Calculated properties

Within DFT-PBEsol, O8 Si2 Sn1 Ti1 (Immm) is found to have a formation enthalpy of -2.5 eV/atom.
B3 In1 N4 (P-6m2) was studied in rev-vdW-DF2, where its formation enthalpy equals 0.7 eV/atom.
Within DFT (LDA), ordered Ta0.5Nb0.5N (Imm2) is found to have a formation enthalpy of -1.5 eV/atom.
Within MACE-MPA-0 (machine-learned potential), C1 O4 Si1 (P321) is found to have a formation enthalpy of -1.8 eV/atom.
Within SevenNet-0+D3(BJ) (machine-learned potential), Hf3ZrS8 (P-42m) is found to have a formation enthalpy of -1.6 eV/atom.
cesium rubidium cobalt fluoride (Cs2RbCo3F9) (P63/mmc) was studied in PBE+U, where its formation enthalpy equals -2.6 eV/atom.
Within DFT-PBE, cadmium zirconium hydride (CdZrH6) (R-3m) (remark: doubtful: it includes the strain energy of another functional's geometry) is found to have a formation enthalpy of 0.0 eV/atom.
Within BLYP, chromium aluminum hafnium nitride (CrAlHfN3) (I4mm) is found to have a formation enthalpy of -1.3 eV/atom.
Within optB88-vdW, NiCu3Al8 intermetallic (C2) (remark: doubtful: it includes the strain energy of another functional's geometry) is found to have a formation enthalpy of -0.3 eV/atom.
indium hydride (InH3) (Pm-3m) was studied in revPBE (remark: doubtful: it includes the strain energy of another functional's geometry), where its formation enthalpy equals 0.4 eV/atom.
ZrNbCSi (R3m) was studied in DFT-PBE, where its formation enthalpy equals -0.6 eV/atom.
ordered Hg0.25Cd0.75S0.75Se0.25 (P3m1) was studied in PET-OMat-S (machine-learned potential), where its formation enthalpy equals -0.5 eV/atom.
C1 Ge1 Si6 (Cm) was studied in DFT-r2SCAN, where its formation enthalpy equals 0.2 eV/atom.
In experiments on CaV2O6 (C2/m), the formation enthalpy is -2329.3 kJ/mol (single crystal, 298 K). calcium vanadium oxide (CaV2O6) (Fm-3m) was studied in DFT-PBEsol (remark: doubtful: it includes the strain energy of another functional's geometry), where its formation enthalpy equals -2.5 eV/atom.
Within optB86b-vdW, a free-standing 2D crystal of tin telluride (SnTe5) (remark: doubtful: it includes the strain energy of another functional's geometry) is found to have a formation enthalpy of 0.2 eV/atom.
Within DFT-PBE, Ge1 Hf1 O8 Ti1 Zr1 (I-4) is found to have a formation enthalpy of -2.9 eV/atom.
Within DFT-r2SCAN, nickel copper antimonide (NiCu8Sb3) (I-4m2) (remark: doubtful: it includes the strain energy of another functional's geometry) is found to have a formation enthalpy of 0.1 eV/atom.
In5AlP6 (Cm) was studied in DFT-PBE, where its formation enthalpy equals -0.3 eV/atom.
As measured, Cd3P2 (P42/nmc) has a formation enthalpy of -100.9 kJ/mol (298 K). Within DFT-PBEsol, cadmium phosphide (Cd3P2) (Pn-3m) is found to have a formation enthalpy of 0.2 eV/atom.
In the lab, WO3 (P21/c) shows a formation enthalpy of -843.4 kJ/mol. hexagonal WO3 (P6/mmm) was studied in DFT-PBE, where its formation enthalpy equals -2.1 eV/atom.
Within SCAN, Bi1 K4 O5 Sb1 (Amm2) (remark: doubtful: it includes the strain energy of another functional's geometry) is found to have a formation enthalpy of -1.4 eV/atom.
tetragonal SnP was studied in PBE+D3 (remark: doubtful: it includes the strain energy of another functional's geometry), where its formation enthalpy equals 0.0 eV/atom.
indium gallium aluminum arsenide (In4GaAl2As7) (R3m) was studied in DFT-PBE, where its formation enthalpy equals -0.3 eV/atom.
Within DFT (LDA), B1 Ga1 Sb2 (P-6m2) is found to have a formation enthalpy of 0.8 eV/atom.